With r²SCAN, we obtain for the point defect $\mathrm{As_{Ni}}$ in B20 NiSi in #198 (1/16 substitution) a DOS near E$_{F}$ (about ±0.4 eV) of 0.301 states/eV per atom.

With PET-OMAD-S (machine-learned potential), we obtain for Te substituting for Se (site 2 of 3) in Pb7S4Se3 in P1 (1 in 6) an energy of substitution of 0.6 eV.

Calculations on monoclinic TiWMo2Se4Te4 in Cm with rev-vdW-DF2 yield a ΔH$_{f}$ of -0.5 eV/atom.

With r²SCAN, we obtain for the mercury indium aluminum chloride Hg$_{2}$InAlCl$_{4}$ in #8 a computed largest E$_{g}$ near the Fermi energy of 1.405 eV and a computed gap between the highest occupied and lowest unoccupied levels of 1.405 eV.

With GGA-PBEsol, we obtain for the neutral point defect $\mathrm{V_{P}}$ (site 1 of 4) in GaAl$_{4}$P$_{4}$Sb in #8 (30-atom cell, chemical potentials of the pure elements) a formation energy E$_{f}$ of 3.7 eV.

With PET-OMAD-S (machine-learned potential), we obtain for the hafnium niobium carbide Hf$_{2}$NbC$_{3}$ in #139 a cell volume per atom of 12 Å³/atom.

Calculations on the (100) facet of lanthanum ruthenium iron phosphide LaRuFeP$_{2}$ in #119 (film 3.9 angstroms in thickness) with GGA-PBEsol yield an electron work function of 4.5 eV.

Calculations on Rh$_{3}$Pt$_{4}$ intermetallic in #69 with DFT-LDA yield a DOS near E$_{F}$ (about ±0.4 eV) of 1.534 states/eV per atom.